First-principles data

With scalar-relativistic ωB97M-V, we obtain for an isolated pair of neutral Os and Au atoms (lowest electronic state found, relative to the separate atoms) (remark: not checked against measurements; lacks spin-orbit coupling, which matters here) a potential energy of interaction with the atoms 2 Å apart of 1.714 eV, a potential energy of interaction with the atoms 2.2 Å apart of -0.616 eV and a potential energy of interaction with the atoms 2.4 Å apart of -1.423 eV.

With scalar-relativistic PBE0, we obtain for an isolated pair of neutral H and Sn atoms (lowest electronic state found, relative to the separate atoms) (remark: not checked against measurements) a potential energy of interaction with the atoms 1.2 Å apart of 1.812 eV, a potential energy of interaction with the atoms 1.3 Å apart of -0.070 eV and a potential energy of interaction with the atoms 1.4 Å apart of -1.262 eV.

With scalar-relativistic r²SCAN, we obtain for a single gas-phase pair of neutral Te and Xe atoms (state: lowest found, energy reference: free atoms) (remark: not checked against measurements) a potential energy of interaction with the atoms 0.8 Å apart of 802.6 eV, a potential energy of interaction with the atoms 0.9 Å apart of 516.4 eV, a potential energy of interaction with the atoms 1 Å apart of 335.5 eV, a potential energy of interaction with the atoms 1.1 Å apart of 223.9 eV, a potential energy of interaction with the atoms 1.2 Å apart of 153.4 eV and a potential energy of interaction with the atoms 1.3 Å apart of 107.2 eV.

Calculations on an isolated pair of neutral Ar and Bi atoms (lowest electronic state found, relative to the separate atoms) with scalar-relativistic LDA (remark: not checked against measurements; lacks spin-orbit coupling, which matters here) yield a potential energy of interaction with the atoms 1.6 Å apart of 19.96 eV, a potential energy of interaction with the atoms 1.8 Å apart of 9.478 eV, a potential energy of interaction with the atoms 2 Å apart of 4.578 eV, a potential energy of interaction with the atoms 2.2 Å apart of 2.346 eV, a potential energy of interaction with the atoms 2.4 Å apart of 1.393 eV and a potential energy of interaction with the atoms 2.6 Å apart of 0.886 eV.

With scalar-relativistic CCSD(T), we obtain for an isolated pair of neutral Ge and Cd atoms (lowest electronic state found, relative to the separate atoms) (remark: not checked against measurements) a potential energy of interaction with the atoms 0.7 Å apart of 719.2 eV, a potential energy of interaction with the atoms 0.8 Å apart of 444.9 eV, a potential energy of interaction with the atoms 0.9 Å apart of 281.6 eV, a potential energy of interaction with the atoms 1 Å apart of 175.6 eV, a potential energy of interaction with the atoms 1.1 Å apart of 109.3 eV and a potential energy of interaction with the atoms 1.2 Å apart of 68.75 eV.

With scalar-relativistic r²SCAN, we obtain for a single gas-phase pair of neutral Tc and I atoms (state: lowest found, energy reference: free atoms) (remark: not checked against measurements; r2SCAN's free Tc atom has a configuration that isn't the lowest in CCSD(T)) a potential energy of interaction with the atoms 1.8 Å apart of 7.121 eV, a potential energy of interaction with the atoms 2 Å apart of 0.872 eV, a potential energy of interaction with the atoms 2.2 Å apart of -1.737 eV and a potential energy of interaction with the atoms 2.4 Å apart of -2.645 eV.

Calculations on a single gas-phase pair of neutral P and Re atoms (state: lowest found, energy reference: free atoms) with scalar-relativistic LDA (remark: not checked against measurements) yield a potential energy of interaction with the atoms 0.25 Å apart of 10408.2 eV, a potential energy of interaction with the atoms 0.3 Å apart of 6630.4 eV, a potential energy of interaction with the atoms 0.35 Å apart of 4437.9 eV, a potential energy of interaction with the atoms 0.4 Å apart of 3079.9 eV, a potential energy of interaction with the atoms 0.45 Å apart of 2179.4 eV and a potential energy of interaction with the atoms 0.5 Å apart of 1565.8 eV.

Calculations on a single gas-phase pair of neutral Ne and Sn atoms (state: lowest found, energy reference: free atoms) with scalar-relativistic MP2 (remark: not checked against measurements) yield a potential energy of interaction with the atoms 1.8 Å apart of 2.741 eV, a potential energy of interaction with the atoms 2 Å apart of 1.284 eV, a potential energy of interaction with the atoms 2.2 Å apart of 0.602 eV, a potential energy of interaction with the atoms 2.4 Å apart of 0.272 eV, a potential energy of interaction with the atoms 2.6 Å apart of 0.113 eV and a potential energy of interaction with the atoms 2.8 Å apart of 0.038 eV.

Calculations on a single gas-phase pair of neutral S and Se atoms (state: lowest found, energy reference: free atoms) with scalar-relativistic LDA (remark: not checked against measurements) yield a potential energy of interaction with the atoms 1.1 Å apart of 59.68 eV, a potential energy of interaction with the atoms 1.2 Å apart of 36.62 eV, a potential energy of interaction with the atoms 1.3 Å apart of 20.99 eV, a potential energy of interaction with the atoms 1.4 Å apart of 10.65 eV, a potential energy of interaction with the atoms 1.5 Å apart of 3.954 eV and a potential energy of interaction with the atoms 1.6 Å apart of -0.266 eV.

With scalar-relativistic CCSD(T), we obtain for an isolated pair of neutral Sc and Cu atoms (lowest electronic state found, relative to the separate atoms) (remark: not checked against measurements) a potential energy of interaction with the atoms 0.2 Å apart of 11236.5 eV, a potential energy of interaction with the atoms 0.3 Å apart of 4394.8 eV, a potential energy of interaction with the atoms 0.35 Å apart of 2975.5 eV, a potential energy of interaction with the atoms 0.4 Å apart of 2110.3 eV, a potential energy of interaction with the atoms 0.45 Å apart of 1541.6 eV and a potential energy of interaction with the atoms 0.5 Å apart of 1101.3 eV.

Calculations on a single gas-phase pair of neutral Fe and Ta atoms (state: lowest found, energy reference: free atoms) with scalar-relativistic ωB97M-V (remark: not checked against measurements; lacks spin-orbit coupling, which matters here) yield a potential energy of interaction with the atoms 1 Å apart of 121.1 eV, a potential energy of interaction with the atoms 1.1 Å apart of 69.80 eV, a potential energy of interaction with the atoms 1.2 Å apart of 39.51 eV, a potential energy of interaction with the atoms 1.3 Å apart of 21.51 eV, a potential energy of interaction with the atoms 1.4 Å apart of 11.12 eV and a potential energy of interaction with the atoms 1.5 Å apart of 5.353 eV.

Calculations on a single gas-phase pair of neutral Na and Ca atoms (state: lowest found, energy reference: free atoms) with scalar-relativistic r²SCAN (remark: not checked against measurements) yield a potential energy of interaction with the atoms 2.6 Å apart of 0.608 eV, a potential energy of interaction with the atoms 2.8 Å apart of 0.184 eV, a potential energy of interaction with the atoms 3 Å apart of -0.092 eV and a potential energy of interaction with the atoms 3.25 Å apart of -0.283 eV.

Calculations on a single gas-phase pair of neutral He and Nb atoms (state: lowest found, energy reference: free atoms) with scalar-relativistic r²SCAN (remark: not checked against measurements) yield a potential energy of interaction with the atoms 0.3 Å apart of 744.9 eV, a potential energy of interaction with the atoms 0.35 Å apart of 534.7 eV, a potential energy of interaction with the atoms 0.4 Å apart of 389.4 eV, a potential energy of interaction with the atoms 0.45 Å apart of 286.5 eV, a potential energy of interaction with the atoms 0.5 Å apart of 213.2 eV and a potential energy of interaction with the atoms 0.6 Å apart of 123.1 eV.

Calculations on an isolated pair of neutral Sc and Zr atoms (lowest electronic state found, relative to the separate atoms) with scalar-relativistic PBE0 (remark: not checked against measurements) yield a potential energy of interaction with the atoms 2 Å apart of -0.960 eV and a potential energy of interaction with the atoms 2.2 Å apart of -1.430 eV.

With scalar-relativistic PBE0, we obtain for a single gas-phase pair of neutral Al and Ti atoms (state: lowest found, energy reference: free atoms) (remark: not checked against measurements) a potential energy of interaction with the atoms 1 Å apart of 70.41 eV, a potential energy of interaction with the atoms 1.1 Å apart of 45.45 eV, a potential energy of interaction with the atoms 1.2 Å apart of 29.15 eV, a potential energy of interaction with the atoms 1.3 Å apart of 19.04 eV, a potential energy of interaction with the atoms 1.4 Å apart of 12.61 eV and a potential energy of interaction with the atoms 1.5 Å apart of 8.429 eV.

Calculations on a single gas-phase pair of neutral Zn and Pd atoms (state: lowest found, energy reference: free atoms) with scalar-relativistic CCSD(T) (remark: not checked against measurements) yield a potential energy of interaction with the atoms 2 Å apart of -0.406 eV and a potential energy of interaction with the atoms 2.2 Å apart of -1.073 eV.

Calculations on a single gas-phase pair of neutral Mg and La atoms (state: lowest found, energy reference: free atoms) with scalar-relativistic Hartree-Fock (remark: not checked against measurements) yield a potential energy of interaction with the atoms 1.2 Å apart of 66.37 eV, a potential energy of interaction with the atoms 1.3 Å apart of 48.84 eV, a potential energy of interaction with the atoms 1.4 Å apart of 35.37 eV, a potential energy of interaction with the atoms 1.5 Å apart of 25.54 eV, a potential energy of interaction with the atoms 1.6 Å apart of 18.50 eV and a potential energy of interaction with the atoms 1.8 Å apart of 10.02 eV.

With scalar-relativistic PBE0, we obtain for a single gas-phase pair of neutral Rb and Bi atoms (state: lowest found, energy reference: free atoms) (remark: not checked against measurements; lacks spin-orbit coupling, which matters here) a potential energy of interaction with the atoms 1.8 Å apart of 15.07 eV, a potential energy of interaction with the atoms 2 Å apart of 7.443 eV, a potential energy of interaction with the atoms 2.2 Å apart of 3.690 eV, a potential energy of interaction with the atoms 2.4 Å apart of 1.873 eV, a potential energy of interaction with the atoms 2.6 Å apart of 0.546 eV and a potential energy of interaction with the atoms 2.8 Å apart of -0.192 eV.

Calculations on a single gas-phase pair of neutral Au and Tl atoms (state: lowest found, energy reference: free atoms) with scalar-relativistic CCSD(T) (remark: not checked against measurements; lacks spin-orbit coupling, which matters here) yield a potential energy of interaction with the atoms 2 Å apart of 2.051 eV, a potential energy of interaction with the atoms 2.2 Å apart of -1.318 eV and a potential energy of interaction with the atoms 2.4 Å apart of -2.591 eV.

Calculations on an isolated pair of neutral Kr and W atoms (lowest electronic state found, relative to the separate atoms) with scalar-relativistic ωB97M-V (remark: not checked against measurements) yield a potential energy of interaction with the atoms 0.8 Å apart of 556.8 eV, a potential energy of interaction with the atoms 0.9 Å apart of 347.6 eV and a potential energy of interaction with the atoms 1 Å apart of 222.5 eV.

Calculations on a single gas-phase pair of neutral Na and Hf atoms (state: lowest found, energy reference: free atoms) with scalar-relativistic LDA (remark: not checked against measurements; lacks spin-orbit coupling, which matters here) yield a potential energy of interaction with the atoms 2.6 Å apart of -0.410 eV and a potential energy of interaction with the atoms 2.8 Å apart of -0.624 eV.

With scalar-relativistic r²SCAN, we obtain for a single gas-phase pair of neutral Tc and Ag atoms (state: lowest found, energy reference: free atoms) (remark: not checked against measurements) a potential energy of interaction with the atoms 0.35 Å apart of 8095.2 eV, a potential energy of interaction with the atoms 0.4 Å apart of 5554.5 eV, a potential energy of interaction with the atoms 0.45 Å apart of 3948.1 eV, a potential energy of interaction with the atoms 0.5 Å apart of 2905.5 eV, a potential energy of interaction with the atoms 0.6 Å apart of 1663.2 eV and a potential energy of interaction with the atoms 0.7 Å apart of 971.2 eV.

With scalar-relativistic MP2, we obtain for a single gas-phase pair of neutral B and Sn atoms (state: lowest found, energy reference: free atoms) (remark: not checked against measurements) a potential energy of interaction with the atoms 1.5 Å apart of 3.731 eV, a potential energy of interaction with the atoms 1.6 Å apart of 1.397 eV, a potential energy of interaction with the atoms 1.8 Å apart of -1.194 eV and a potential energy of interaction with the atoms 2 Å apart of -2.343 eV.

Calculations on a single gas-phase pair of neutral Rb and Sn atoms (state: lowest found, energy reference: free atoms) with scalar-relativistic ωB97M-V (remark: not checked against measurements) yield a potential energy of interaction with the atoms 1.3 Å apart of 71.64 eV, a potential energy of interaction with the atoms 1.4 Å apart of 50.02 eV, a potential energy of interaction with the atoms 1.5 Å apart of 35.05 eV, a potential energy of interaction with the atoms 1.6 Å apart of 24.63 eV, a potential energy of interaction with the atoms 1.8 Å apart of 12.25 eV and a potential energy of interaction with the atoms 2 Å apart of 6.096 eV.